Computed values

Formula & Symmetry & Theory & Calculated minimum vertical band gap [eV] \\
\hline
ordered Ge0.125Si0.875 & Pm & r2SCAN & 0.597 \\